Computed values

gaseous CoOBr, name: bromooxocobalt; B2GP-PLYP-D3(BJ)//ωB97X-D3(BJ) (remark: not checked against measurements); adiabatic ionisation potential (AIP) for forming the rearranged cation 10.59 eV; VEA 2.53 eV; adiabatic electron affinity Eea 2.55 eV; vertical detachment energy of the anion 2.62 eV
vacant O site with 2 additional Cl near the a-SiO2/a-InGaZnO4 interface (model #2), d_int = 1.2 Å (in a-InGaZnO4, from interface #1); HSE06 (remark: one site in one model; the defect moves or rebonds away from this site; a nearby site is lower; a lower structure may be missing; includes a wider rearrangement of the stack; not checked against measurements); EB (positive = exothermic binding) from 2 atomic Cl, same charge +2 on both sides of the reaction 2.28 eV; binding energy of 2 Cl relative to free atoms (positive = bound), with the Fermi level at the valence band maximum of amorphous InGaZnO4 2.28 eV; EB (positive = exothermic binding) from 2 atomic Cl, midgap EF in a-InGaZnO4 2.37 eV; E_bind(2 Cl) referenced to free atoms, positive for binding, at EF = EC of a-InGaZnO4 4.99 eV
cobalt monosilicide (P213, No. 198), interstitial C (C_i) diffusion, CH4/H2 atmosphere at 1 bar per gas, treated as a dilute solid solution with no compound precipitation; r2SCAN + harmonic transition-state theory (remark: not checked against measurements); log10 permeability in atoms/(m·s) at 100 °C -53.3; log10 permeability in atoms/(m·s) at 400 °C -17.2; log10 permeability in atoms/(m·s) at 800 °C -0.2
CCHCHCH(O)CC adsorbate on Mo(321); rev-vdW-DF2 (remark: this method missed its lab check); E_f [CH4(g)/H2O(g)/H2(g) reference] 4.44 eV
polar orthorhombic (Pca21) HfO2 with Te on 3.12% of the cation sites, stress-free, one quasi-random Hf31TeO64 cell; PBEsol (remark: not checked against measurements); computed electronic band gap (counting any defect levels) 3.6 eV
clean Ru(0001) surface, reaction CCTBA → C12H9Co2O6* + H* (by C-H scission; CCTBA = dicobalt hexacarbonyl tert-butylacetylene), 1.01 nm² of surface per supercell; RPBE//r2SCAN+rVV10 (remark: r2SCAN+rVV10 missed its lab check on barriers; the adsorbed molecule has a nearly broken bond); activation barrier relative to the adsorbed state 0.25 eV
amorphous In-Ga-O with In:Ga = 1:1, In atom (with a share of the trapped electrons; neighbours O at 2.11 and 2.18 Å; nearest metal In at 2.83 Å; 1.76 Å from the defect) at an O vacancy holding one H (charge -1; as H on metal; the missing O was bonded to 2 In and 1 Ga; nearest metals In at 1.8 Å, In at 2.1 Å, Ga at 2.1 Å, In at 3.7 Å and Ga at 3.7 Å); HSE06 on r2SCAN geometries (remark: such values missed their lab check, which had only other elements; a learned potential made the glass; metals trap two of the electrons, and in HSE06 such forms are almost never as stable as charge +1); QCC C_Q for In-115 -532 MHz; EFG tensor asymmetry 0.86
silylation channel of the gas-phase SiCl4 + Si2H6 reaction leading to SiH3SiCl3 + SiH3Cl; ωB97M-V//ωB97X-D3(BJ); ratio of the Eckart tunneling-corrected to the uncorrected rate constant for the highest TS at 100 °C 1; ratio of the Eckart tunneling-corrected to the uncorrected rate constant for the highest TS at 200 °C 1; ratio of the Eckart tunneling-corrected to the uncorrected rate constant for the highest TS at 300 °C 1; ratio of the Eckart tunneling-corrected to the uncorrected rate constant for the highest TS at 400 °C 1